First-principles data

## GaLiO2 [P6_3/mmc, #194]
vdW-DF-C09 results
calculated E_gap: 2.57 eV
experiment: GaLiO2 (Pna21): band gap 5.2 eV

## PdPtSi2 [Pmn2_1, #31], +0.8% biaxial strain in the (100) plane
SCAN results
calculated E_gap: 0.00 eV

## Ga3Al5Te4Se4, isolated sheet, +0.8% biaxial strain in its plane
HSE06@PBE results
calculated E_gap: 2.00 eV

## Zr2SrBaO6 [I-42m, #121]
HSE06@PBE results
calculated E_gap: 5.38 eV

## K2ClBr [R-3m, #166]
LAK results
calculated E_gap: 5.08 eV

## SnHfPb2O6 [P4/mmm, #123]
DFT (PBE) results
calculated E_gap: 2.32 eV

## Al2LuLaO6 [I-42m, #121]
PBE0@PBE results
calculated E_gap: 6.33 eV

## GaIn3O6 [R3, #146]
r2SCAN meta-GGA results
calculated E_gap: 2.01 eV